Computed values

* SiH2(NMe2)2 adsorbed on Ir(111), with a quarter layer of O in fcc hollows (2×2), coverage 0.98 per nm², intact: r²SCAN+rVV10 (remark: at best metastable, as a reacted form is lower in r2SCAN+rVV10) net Bader charge on the adsorbate 0.40 e, work function change on adsorption -1.51 eV
* Cl-covered Si(001)-2×1 with rebonded SB steps, reaction GeH4(g) + Cl* → H* + GeH3Cl(g) (exchange with a surface group; the two bonds swap partners) at a surface Si atom that is rebonded to a step, 4.73 nm² cell: r²SCAN+rVV10 (remark: not checked against measurements) adsorption energy before reaction (negative if bound) -0.25 eV, reaction energy (from the separated reactants to the separated products) 0.24 eV, reaction energy (from the separated reactants to the adsorbed products, before desorption) 0.10 eV, desorption energy of the gaseous product 0.14 eV